Simulation summary

Compound & Case & Theory & Bond length from Ge to the ligand's alcohol O [Å] & d_min(Ge–O_carboxyl) [Å] & Maximum Ge–O(carboxyl) bond distance [Å] & Ge–O distance to the hydroxido ligand [Å] & Ge–O(H2O) bond length [Å] \\
\hline
[Ge(C6H5O7)(OH)2(H2O)]⁻(aq) & octahedral, singlet, ligand bound by 1 alcohol O and 2 carboxyl O, protonated at carboxyl O; ligand, in any protonation state: citrate & B3LYP-D4/C-PCM with no outer waters & 1.880 & 1.934 & 1.970 & 1.820 & 2.144 \\